{"formula": "full-Heusler HfPd2Sn", "xc": "hybrid DFT (HSE06)", "density of states within about 0.2 eV of the Fermi energy [states/eV per atom]": 0.289, "Fermi-surface average of vF [10⁵ m/s]": 6.548}
{"formula": "TaWAu", "sg": "P4/nmm", "case": "(100) surface, 6.6 Å film", "xc": "r²SCAN+SOC", "density of states within about 0.2 eV of the Fermi energy [states/eV per atom]": 0.719}
{"formula": "PtNiSb4", "sg": "P2/m", "xc": "rVV10", "density of states within about 0.2 eV of the Fermi energy [states/eV per atom]": 0.368}
{"formula": "V4Fe5Al", "sg": "P4/mmm", "xc": "DFT (r2SCAN)", "remark": "doubtful", "density of states within about 0.2 eV of the Fermi energy [states/eV per atom]": 0.612, "spin polarisation near the Fermi level [%]": 41.47, "maximum local spin moment [μB]": 2.272}
{"formula": "HgTl", "case": "(110) film, about 11 Å thick, with Zn for the outermost Hg", "xc": "PBEsol+D3(BJ)", "density of states within about 0.2 eV of the Fermi energy [states/eV per atom]": 0.465}
{"formula": "orthorhombic MgRu6V5(001) surface", "sg": "Immm", "case": "12.6 Å slab", "xc": "HSE12s", "density of states within about 0.2 eV of the Fermi energy [states/eV per atom]": 0.587}
{"formula": "rhombohedral AlGa2Rh4Y", "sg": "R-3m", "xc": "DFT (r2SCAN)", "density of states within about 0.2 eV of the Fermi energy [states/eV per atom]": 0.235}
{"formula": "tetragonal AlAsZr4(101) surface", "sg": "P4/mcc", "case": "4.2 Å slab", "xc": "DFT (PBEsol)", "density of states within about 0.2 eV of the Fermi energy [states/eV per atom]": 1.219}
{"formula": "orthorhombic FeSiTa(100) surface", "sg": "Pnma", "case": "6.1 Å slab", "xc": "DFT (PBEsol)", "density of states within about 0.2 eV of the Fermi energy [states/eV per atom]": 0.924, "spin polarisation near the Fermi level [%]": -21.93, "maximum local spin moment [μB]": 0.954}
{"formula": "LaNi4Si2", "sg": "I4/mcm", "case": "(101) surface, 12.8 Å film", "xc": "DFT (PBEsol)", "density of states within about 0.2 eV of the Fermi energy [states/eV per atom]": 0.639}
{"formula": "rhombohedral Pd3Sc2Sn2(11-20) surface", "sg": "R3m", "case": "4.5 Å slab", "xc": "DFT (PBEsol)", "density of states within about 0.2 eV of the Fermi energy [states/eV per atom]": 0.657}
{"formula": "Hf3Zn2In", "case": "(101) film, about 12 Å thick ({301} on the underlying tetragonal axes)", "xc": "AM05", "density of states within about 0.2 eV of the Fermi energy [states/eV per atom]": 1.015}